Simulation summary

formula; space group; functional; remark; E_mix (ref. Zn2ZrTi3O10 and Zn2ZrSn3O10, both Cm) [meV per atom]
Zn2ZrTi2SnO10; Cm, No. 8; optB88-vdW; doubtful: it includes the strain energy of another functional's geometry; 19.96